Simulation summary

Bi at the Σ11 (332)[1-10] symmetric tilt grain boundary in bcc Mo, substituting for Mo 3.8 Å from the boundary plane, one solute atom per 0.93 nm² | r²SCAN (remark: this method missed its lab check) | E_seg relative to a substitutional site in bulk Mo (negative if bound): -0.47 eV
bromine at the coincidence-lattice interface between the (001) faces of Mo and TiN, one solute atom per 0.79 nm², matched at 8:9 surface cells, rotated by 45°, TiN strained by -0.7% and -0.7% | RPBE (remark: not checked against measurements; an idealized interface, with no sites tried inside the TiN) | min E_seg vs. substitutional solute in bulk Mo (E_seg < 0: segregation favored): -2.57 eV